DFT results

* tetragonal V5Sb4 (vanadium antimonide) (No. 87): HSE DOS near E_F (about ±0.4 eV) 0.466 states/eV per atom
* trigonal BaLaNi2As2 (barium lanthanum nickel arsenide) (No. 164), point defect Sn_As, substituted fraction x = 1/8: HSE DOS near E_F (about ±0.4 eV) 0.368 states/eV per atom
* hexagonal Sc3P2Bi (No. 194): HISS DOS near E_F (about ±0.4 eV) 0.272 states/eV per atom
* tetragonal Ni2CuAl3 intermetallic (No. 123): HSE DOS near E_F (about ±0.4 eV) 0.218 states/eV per atom